Calculated properties

lonsdaleite (C) (#194), (0001)-oriented surface, H-capped slab of thickness 10.4 Å; PBE+D3(BJ); electron affinity (EA): 0.86 eV
WMoSe4 (P-6m2), neutral Mo vacancy, 24-atom cell, from the pure elements; MS2 (remark: doubtful: it includes the strain energy of another functional's geometry); formation enthalpy: 5.49 eV